DFT results

formula & space group & case & theory & remark & total magnetic moment per cell [μ_B] & maximum local spin moment [μ_B] \\
\hline
InGaSSe & P-6m2 & Cd substituting for Ga, 1 in 8 & PBE+D3(BJ) & doubtful: the moment doesn't fit the electron count, so bands are partly filled on this k-mesh & 0.556 & 0.032 \\
Ba2CoWO6 & Fm-3m & neutral Co interstitial, 30-atom cell & DFT (LDA) & - & 8.01 & 2.410 \\